La2InSbTe6 [#8]
functional: DFT (LDA)
ΔH_f: -0.78 eV per atom

ScZrRuCu [#99]
functional: r2SCAN+rVV10
ΔH_f: -0.45 eV per atom

HfZr2N3 [#187]
functional: PET-MAD-S 1.6 (machine-learned potential)
ΔH_f: -1.96 eV per atom

ordered AuBr1.5Cl0.5 [#6]
functional: PBEsol+D3(BJ)
remark: doubtful: it includes the strain energy of another functional's geometry
ΔH_f: -0.22 eV per atom

Cs4Ba3SrBi4 [#121]
functional: PET-OMAD-S (machine-learned potential)
ΔH_f: -0.71 eV per atom

ZrTiPdIn [#99]
functional: mBEEF
remark: doubtful: it includes the strain energy of another functional's geometry
ΔH_f: -0.49 eV per atom

SrCuBi [#187]
functional: hybrid DFT (HSE06)
ΔH_f: -0.64 eV per atom

Sc2SiO5 [Cmc21]
functional: optB86b-vdW
remark: doubtful: it includes the strain energy of another functional's geometry
ΔH_f: -3.41 eV per atom

RbScTeSe [P1]
functional: DFT (r2SCAN)
ΔH_f: -1.66 eV per atom

Hg3SSe2 [#119]
functional: hybrid DFT (HSE06)
ΔH_f: -0.29 eV per atom

HfZrO [#156]
functional: r2SCAN+rVV10
ΔH_f: -1.95 eV per atom

BaSrCu2Sb2 [#44]
functional: SevenNet-l3i5 (machine-learned potential)
ΔH_f: -0.71 eV per atom

Ru5Pt3 [#187]
functional: hybrid DFT (HSE06)
remark: doubtful: it includes the strain energy of another functional's geometry
ΔH_f: 0.02 eV per atom

In3PSb2 [#156]
functional: DFT (LDA)
ΔH_f: -0.10 eV per atom

Ba2AuSb [#225]
functional: vdW-DF3-opt1
ΔH_f: -1.01 eV per atom

RbK4CuSb2 [#166]
functional: DFT (r2SCAN)
ΔH_f: -0.49 eV per atom

WVIr2 [#123]
functional: DFT (r2SCAN)
ΔH_f: -0.41 eV per atom

MnRuAl [#129]
functional: DFT (PBEsol)
ΔH_f: -0.29 eV per atom

K2LiIrCl6 [#87]
functional: DFT (r2SCAN)
ΔH_f: -1.60 eV per atom

PtAlO4 [Cmmm]
functional: WC
ΔH_f: -1.56 eV per atom

SrAu2AgAl2 [#164]
functional: hybrid DFT (HSE06)
remark: doubtful: it includes the strain energy of another functional's geometry
ΔH_f: -0.52 eV per atom

Cd4ZnSTe4 [#160]
functional: PET-MAD-S 1.6+D3(BJ) (machine-learned potential)
ΔH_f: -0.58 eV per atom

Ti2MoAu [#123]
functional: TPSS
ΔH_f: -0.35 eV per atom

In2AlN3 [#42]
functional: PET-OMAD-S (machine-learned potential)
ΔH_f: -0.19 eV per atom

RbKCdTe2 [I-4m2]
functional: DFT (PBEsol)
ΔH_f: -0.64 eV per atom

LaPtGa2Al [#44]
functional: SevenNet-l3i5 (machine-learned potential)
ΔH_f: -0.90 eV per atom

InY2Ag [P4/mmm]
functional: vdW-DF3-opt1
ΔH_f: -0.48 eV per atom

Mo4Pt3Cu [#35]
functional: DFT (PBEsol)
ΔH_f: -0.22 eV per atom

LiRuBr4 [I-4]
functional: SCAN+rVV10
ΔH_f: -0.70 eV per atom

MgPtSn [#216]
functional: RPA@r2SCAN
ΔH_f: -0.69 eV per atom

KGaSi [P-6m2]
functional: hybrid DFT (HSE06)
remark: doubtful: it includes the strain energy of another functional's geometry
ΔH_f: -0.12 eV per atom

CuAl3P2Se2 [#115]
functional: DFT (LDA)
ΔH_f: -0.61 eV per atom